Crystal & Symmetry & Theory & E$_{form}$ [eV atom⁻¹] & experiment \\
\hline
orthorhombic BiPbTe$_2$Br & Pnma & r2SCAN+rVV10 & -0.46 & - \\
trigonal ScCu$_2$LuS$_4$ & P3m1 & HSEsol & -1.55 & - \\
orthorhombic NiBiAg$_2$LiO$_5$ & Cmcm & r2SCAN+U & -1.03 & - \\
orthorhombic copper chromate & Cmcm & r2SCAN+U & -1.36 & - \\
orthorhombic NiYSrGe$_3$ & Cmmm & r²SCAN & -0.71 & - \\
monoclinic Ni$_2$Li$_2$TeO$_6$ & C2 & r2SCAN+U & -1.59 & - \\
double perovskite barium manganese tungstate & - & r²SCAN & -2.79 & - \\
NaFe2O3 & C2/m & r2SCAN+U & -1.66 & - \\
monoclinic lanthanum triiodide & P2$_1$/m & r²SCAN & -1.76 & LaI3 (Cmcm): formation enthalpy -668.9 kJ/mol (298 K) \\
rhombohedral TaAlEu$_2$O$_6$ & R-3 & r²SCAN & -3.33 & - \\
hexagonal actinium triiodide & P6$_3$/m & r²SCAN & -1.85 & - \\
hexagonal BiLuCl$_6$ & P-6 & r2SCAN+rVV10 & -1.89 & - \\